DFT results

When the O atom (of those within 4 Å) whose 1s level changes most at an O vacancy (charge +2) in amorphous In-Ga oxide (In:Ga = 1:1) is calculated with r2SCAN with half a core hole (remark: such values missed their lab check; a learned potential made the glass; some sites aren't minima in HSE06; some sites include a lasting rearrangement of the glass), the shift of the centroid of the O K-edge absorption (relative to the same atom without the defect, mean over the 3 sites where it's bonded to 3 In) is -0.15 eV, the shift of the centroid of the O K-edge absorption (relative to the same atom without the defect, mean over the 9 sites where it's bonded to 3 In and 1 Ga) is -0.16 eV, the shift of the centroid of the O K-edge absorption (relative to the same atom without the defect, mean over the 3 sites where it's bonded to 4 In) is -0.14 eV and the shift of the centroid of the O K-edge absorption (relative to the same atom without the defect, mean over the 9 sites where it's bonded to 1 In and 2 Ga) is 0.06 eV. When the O atom (of those within 4 Å) whose 1s level changes most at an O vacancy (charge +2) in a-GaZnO (Ga:Zn = 1:2) is calculated with r2SCAN with a full core hole (remark: such values missed their lab check; a learned potential made the glass; most sites include a lasting rearrangement of the glass), the shift of the centroid of the O K-edge absorption (relative to the same atom without the defect, mean over 31 sites) is -0.05 eV, the shift of the centroid of the O K-edge absorption (relative to the same atom without the defect, lowest of 31 sites) is -0.74 eV, the shift of the centroid of the O K-edge absorption (relative to the same atom without the defect, highest of 31 sites) is 0.55 eV, the scatter (1σ) of the shift of the centroid of the O K-edge absorption (over 31 sites) is 0.25 eV, the shift of the centroid of the O K-edge absorption (relative to the same atom without the defect, mean over the 5 sites where it's bonded to 2 Ga and 1 Zn) is -0.06 eV and the shift of the centroid of the O K-edge absorption (relative to the same atom without the defect, mean over the 4 sites where it's bonded to 2 Ga and 2 Zn) is -0.08 eV.